Calculated properties

1. PtLaCd2 (Cmcm): HSE06 formation energy -0.79 eV/atom
2. Pd6LaSb (P4/mmm): OFR2 formation energy -0.55 eV/atom
3. SnPb4STe2Se2 (C2/m): HSE06 (remark: doubtful: it includes the strain energy of another functional's geometry) formation energy -0.47 eV/atom
4. InAlGa2Cu4Pd4Zr4 (I-42m): PBEsol formation energy -0.58 eV/atom
5. HgIn4P4Te (R3m): PET-OMat-S (machine-learned potential) formation energy -0.19 eV/atom
6. ordered AlTe0.5Se0.5 (Ima2): PET-MAD-S 1.6 (machine-learned potential) (remark: doubtful: it relaxed to a cell whose proportions differ from the given one's by over 8%) formation energy -0.34 eV/atom
7. Al4CuAgPtNi (Pmm2): SevenNet-l3i5 (machine-learned potential) formation energy -0.39 eV/atom
8. Mg4Au3Ge (R-3m): PBEsol formation energy -0.48 eV/atom
9. CrPdTe4 (P2/m): r2SCAN+rVV10 formation energy -0.35 eV/atom
10. Ni4Ta3 (I4/mmm): PBEsol formation energy -0.29 eV/atom
11. FeTiAs (P-62m): r2SCAN formation energy -0.55 eV/atom
12. Al7Cu6Co (P2/m): MACE-MPA-0 (machine-learned potential) formation energy -0.24 eV/atom
13. CuCr5 (P4/mmm): LDA (remark: doubtful: it includes the strain energy of another functional's geometry) formation energy 0.22 eV/atom
14. Li3Pt2 (I4/mmm): OFR2 formation energy -0.45 eV/atom
15. Ga2CuAg2 (I4mm): HSE06 formation energy -0.01 eV/atom
16. PbGaV4 (P4/mmm): PBEsol formation energy -0.01 eV/atom
17. TaZr2C2 (P63/mmc): LDA (remark: doubtful: it includes the strain energy of another functional's geometry) formation energy -0.68 eV/atom
18. HgCu2GeS3Se (Cm): r2SCAN formation energy -0.38 eV/atom
19. AgLiTl2Br2Cl2 (Pmm2): LDA (remark: doubtful: it includes the strain energy of another functional's geometry) formation energy -1.07 eV/atom
20. AlYSc2N4 (Cmm2): PET-OMat-S (machine-learned potential) formation energy -1.59 eV/atom
21. Ge3SSe3Te2 (P3m1): r2SCAN+D3(BJ) formation energy -0.08 eV/atom
22. RuGe (Pnma): PBEsol formation energy -0.26 eV/atom
23. ZrGe (P63/mmc), hexagonal wurtzite as starting point: SOGGA formation energy -0.33 eV/atom
24. Ga4ZnHg3Sr2 (P-4m2): HSE06 formation energy -0.37 eV/atom